{"compound": "aqueous cleavage of the Si-H bond of SiH-H on an edge of a ten-atom cage cut from silicon and capped with H, as on a (100) face (a cluster model of silicon) by water", "system": "3 further explicit waters, in pure water, direct path with no adduct", "method": "B3LYP-D4/C-PCM", "remark": "this method missed its lab check", "Gibbs energy rise at 25 °C (between the two points that set ωB97M-V's barrier) [kJ/mol]": 149.7}
{"compound": "the aqueous cleavage of the Si-O bond of Si(NH2)(OH)2-OSiH3 (a cluster model of silicon oxynitride) by HF with H3O⁺", "system": "3 further explicit waters, etchant at 1 mol/L, its parts already together, associative path", "method": "B3LYP-D4/C-PCM", "remark": "this method missed its lab check; probably overstates the barrier, as another protonated group would leave first", "Gibbs energy rise at 25 °C (between the two points that set ωB97M-V's barrier) [kJ/mol]": 43.9}
{"compound": "aqueous-phase scission of the titanium–oxygen bond in Ti(OH)3-OTi(OH)3 (a molecular model for TiO2) by the HF2⁻ ion", "system": "3 further explicit waters, etchant at 1 mol/L, a path on which the metal first binds the new group", "method": "B3LYP-D4/C-PCM", "remark": "this method missed its lab check; the metal has fewer neighbors than in many solids, so may react far more easily than its film; the metal may hold too few waters; ωB97M-V's barriers on metals are below measured ones; forms with a further bridge, which can be much lower, were left out", "Gibbs energy rise at 25 °C (between the two points that set ωB97M-V's barrier) [kJ/mol]": 38.0}
{"compound": "Ge–Si bond cleavage in Ge(GeH3)2(OH)-SiH3 (a cluster model of SiGe) by F⁻ in aqueous solution", "system": "3 further explicit waters, etchant at 1 mol/L, direct path with no adduct", "method": "B3LYP-D4/C-PCM", "remark": "this method missed its lab check; ωB97M-V's barriers for Ge and SiGe are far above those from measured etch rates", "Gibbs energy rise at 25 °C (between the two points that set ωB97M-V's barrier) [kJ/mol]": 146.5}
{"compound": "Si(GeH3)2(OH)-H + HF (Si-H cleavage in water, SiGe cluster model)", "system": "3 further explicit waters, etchant at 1 mol/L, associative path", "method": "B3LYP-D4/C-PCM", "remark": "this method missed its lab check", "Gibbs energy rise at 25 °C (between the two points that set ωB97M-V's barrier) [kJ/mol]": 79.7}
{"compound": "Si–O bond scission in aqueous Si(OSiH3)3-OSiH3, a molecular model of SiO2, by H2O with the aid of H3PO4", "system": "3 further explicit waters, etchant at 1 mol/L, direct path with no adduct", "method": "B3LYP-D4/C-PCM", "remark": "this method missed its lab check", "Gibbs energy rise at 25 °C (between the two points that set ωB97M-V's barrier) [kJ/mol]": 91.6}
{"compound": "aqueous cleavage of the Si-O bond of Si(CH2NH2)(OH)2-OSiH3 (a cluster model of a low-k film or a silane's monolayer) by OH⁻", "system": "3 further explicit waters, etchant at 1 mol/L, associative path", "method": "B3LYP-D4/C-PCM", "remark": "this method missed its lab check", "Gibbs energy rise at 25 °C (between the two points that set ωB97M-V's barrier) [kJ/mol]": 72.5}
{"compound": "aqueous-phase scission of the silicon–oxygen bond in Si(OSiH3)3-OSiH3 (a molecular model for SiO2) by the OH⁻ ion", "system": "3 further explicit waters, etchant at 1 mol/L, associative path", "method": "B3LYP-D4/C-PCM", "remark": "this method missed its lab check", "Gibbs energy rise at 25 °C (between the two points that set ωB97M-V's barrier) [kJ/mol]": 68.3}